Computed values

r²SCAN+U run on Ba2Cu3CmO6 (P4/mmm) finished: Cm 5f orbital occupancy per atom = 7.1, centre of the filled Cm 5f band with respect to the valence band maximum = -1.28 eV, O 2p electron count per atom (filled states) = 5.2, centre of gravity of the occupied O 2p states with respect to the top of the valence band = -2.86 eV
r²SCAN+rVV10 run on Sc2SnSe4 (C2/m) finished: enthalpy of formation = -1.48 eV/atom
DFT (r2SCAN) run on Nb3AsSe3 (P6_3/m) finished: Drude plasma energy ħΩ_p = 1.81 eV, root-mean-square Fermi velocity = 2.24 ×10⁵ m/s, product of resistivity and mean free path = 36.3 ×10⁻¹⁶ Ω m², minimum plasma energy ħω_p = 1.37 eV, largest principal plasma frequency = 2.47 eV, resistivity–mean free path product along the best axis = 20.4 ×10⁻¹⁶ Ω m²
DFT (r2SCAN) run on LaZr2Sn (Cmcm) finished: enthalpy of formation = -0.51 eV/atom
r²SCAN shifted to the HSE06 gap run on RbLiZnO2 (I-4m2) finished: refractive index perpendicular to the c axis at 589 nm = 1.80, n (E ∥ c, λ = 589 nm) = 1.77
r²SCAN+rVV10 run on Ba2Pt4InBi3 (P-4m2) finished: Drude plasma energy ħΩ_p = 3.73 eV, root-mean-square Fermi velocity = 4.75 ×10⁵ m/s, product of resistivity and mean free path = 18.5 ×10⁻¹⁶ Ω m², minimum plasma energy ħω_p = 2.15 eV, largest principal plasma frequency = 4.30 eV, resistivity–mean free path product along the best axis = 14.1 ×10⁻¹⁶ Ω m²
r²SCAN+rVV10 run on BiMnSe2Br (C2/m) finished: largest sphere-integrated spin magnetisation = 4.42 Bohr magnetons
DFT (r2SCAN) run on La2Rh2Au3 (C2/m) finished: modulus of rigidity (G) = 28.0 GPa, Young modulus = 77.0 GPa, negative ratio of transverse to axial strain = 0.38, mass per unit volume = 12 g/cm³, bulk modulus B = 103 GPa, universal anisotropic index = 0.71
DFT (r2SCAN) run on ordered CsCd0.5Zn1.5F6 (R-3m) finished: Cd 4d contribution to N(EF) in states per eV per Cd atom = 0.097, Zn 3d contribution to N(EF) in states per eV per Zn atom = 0.41, F 2p contribution to N(EF) in states per eV per F atom = 0.24
DFT (r2SCAN) run on V10Fe (C2/m) finished: V 3d contribution to N(EF) in states per eV per V atom = 1.01, Fe 3d contribution to N(EF) in states per eV per Fe atom = 0.46
DFT (r2SCAN) run on marcasite-type ruthenium diantimonide (Pnnm) finished: bulk modulus B = 126 GPa
r²SCAN+U+rVV10 run on Rb3CaCr2Br9 (P-3m1) finished: shortest Cr–Br distance = 2.62 Å, shortest Ca–Br distance = 2.80 Å, shortest Rb–Br distance = 3.76 Å
r²SCAN+rVV10 shifted to the HSE06 gap run on HoYGeI2 (P3m1) (remark: 4f levels left out) finished: calculated absorption edge offset above Eg = 0.47 eV, energy at which direct absorption first reaches 10 per micrometre = 1.02 eV, coefficient of direct absorption for 589 nm light = 31 per μm, photovoltaic efficiency limit of a 0.5 μm film from direct optical transitions = 10.4 %
DFT (r2SCAN) run on MnFe4 (I4/m) finished: volume magnetization μ0M = 2.69 T, spin polarization P at the Fermi energy = -63 %
DFT (r2SCAN) run on CaPt2Ge2 (C2/m) finished: reflectivity (450 nm) = 39 %, reflectivity (550 nm) = 48 %, reflectivity (633 nm) = 48 %, reflectivity (650 nm) = 48 %
r²SCAN shifted to the HSE06 gap run on SrZnCmRuO6 (Pc) finished: refractive index at 589 nm nearly parallel to a* = 2.56, refractive index at 589 nm at 3° to the c axis = 2.61, refractive index for 589 nm light polarised parallel to the b-axis = 2.63